Calculated properties

We ran PBEsol on random substitution of copper by phosphorus in Cu (Fm-3m, #225) (12.0 per 100 lattice sites) and found that its shortest distance from P to the nearest P is 2.42 Å, its shortest distance from P to the nearest Cu is 2.26 Å and its shortest distance from Cu to the nearest Cu is 2.43 Å.

We ran PBEsol on random substitution of ruthenium by phosphorus in Ru (P63/mmc, #194) (12.0 per 100 lattice sites) and found that its shortest distance from P to the nearest P is 2.60 Å, its shortest distance from P to the nearest Ru is 2.26 Å and its shortest distance from Ru to the nearest Ru is 2.50 Å.